Calculated properties

PBEsol predicts that the band of the Si-H stretch of SiH bonded to Ge and two Si (one mode per cell) at the reacting site after the step SiH4(g) → SiH3* + H* (at the two atoms of one dimer (bare Si and bare Ge)) on (2×1) Si(001) with H termination everywhere else (2.4 nm² surface cell) (remark: not checked against measurements; the product may have lower forms; rough, from few k-points) has an IIR per cell (in-plane, x + y) of 16 km/mol.